NbB2 in R-3m by r2SCAN meta-GGA -> atomic volume 9.9 Å³ per atom